{"compound": "PrRu2B", "space_group": "Pnma", "method": "DFT (r2SCAN)", "density ρ [g/cc]": 9.25, "formation energy with respect to competing phases [meV/atom]": 76, "total DOS at the Fermi energy [per eV per atom]": 0.40}
{"compound": "Pr2Au5Zn5", "space_group": "Pmmm", "method": "r²SCAN+rVV10", "density ρ [g/cc]": 11.72, "formation energy with respect to competing phases [meV/atom]": 11, "total DOS at the Fermi energy [per eV per atom]": 0.48}
{"compound": "Ba2Cu2ZrSe5", "space_group": "C2/m", "method": "DFT (r2SCAN)", "bulk modulus B [GPa]": 50}
{"compound": "Hf4N3", "space_group": "R3m", "method": "DFT (r2SCAN)", "theoretical VBM–CBM gap [eV]": 0.0}